| Crystal | Symmetry | Case | expt. | Theory | Remark | Result |
|---|---|---|---|---|---|---|
| Mg2Sn2GeO8 | C2/m, monoclinic | neutral oxygen vacancy (V_O) (next to 1 Ge), pure-element reservoirs, 26-atom supercell | - | rev-vdW-DF2 | doubtful: it includes the strain energy of another functional's geometry | defect formation energy 4.7 eV |
| YVO3 | Pnma | (001) surface, 5.2 Å film | - | GGA-PBEsol | - | net moment 0.4 μB/atom |
| Rh2Pd | P-3m1 | neutral Rh vacancy, 27-atom cell, Pd-rich | - | HSE06 | doubtful: it includes the strain energy of another functional's geometry | defect formation energy 1.6 eV |
| TaPd8 | I4/mmm, tetragonal | (100) surface, slab thickness = 4.1 Å | - | EAM (force field) | - | surface energy 1.7 J/m2 |
| LiCu2Si | Fm-3m | (110) surface, 8.0 Å film | - | MACE-MPA-0 (machine-learned potential) | - | surface energy 1.1 J/m2 |
| Sr3PdP4 | Immm, orthorhombic | strontium-site barium (Ba_Sr) (8-fold site), 1 in every 12 substituted | - | r2SCAN+SOC | - | density of states within about 0.4 eV of the Fermi level 0.259 states/eV per atom |
| Sn3Ge4Si5 | Cm | - | - | TASK | - | density of states within about 0.4 eV of the Fermi level 0.036 states/eV per atom |
| Ag4CuIn | P3m1, trigonal | neutral silver vacancy (V_Ag) (site 4 of 4), 24 atoms/cell | - | MS0 | - | density of states within about 0.4 eV of the Fermi level 0.288 states/eV per atom |
| MnIrCoAl | F-43m, cubic | - | - | r²SCAN | - | elastic Debye temperature 452.9 K |
| Ba3FeSn2O9 | P-3m1, trigonal | barium-site calcium (Ca_Ba) (site 2 of 2), 1 in every 9 substituted | - | r²SCAN | - | lattice constant a 5.732 Å; lattice constant c 7.044 Å; mean distance from the doped site to its 12 nearest neighbours 2.814 Å; change in volume per atom -1.035 % |
| Bi2Te2Se | P21/m, monoclinic | - | Bi2Te2Se (R-3m): formation enthalpy -112 kJ/mol | LAK | doubtful: it includes the strain energy of another functional's geometry | energy of formation -0.1 eV/atom |
| Mg2Cd2Zn2Se5S | C2, monoclinic | - | - | GGA-PBEsol | - | volume 25 Å³/atom |